SCAN gives ordered Ba₀.₅Ca₀.₅PbTi₂O₆ (Amm2, orthorhombic) (remark: doubtful: it relaxed to a cell whose proportions differ from the given one's by over 8%) an energy of mixing from BaPbTi2O6 and CaPbTi2O6 in the Pmm2 structure of 2.425 meV/atom.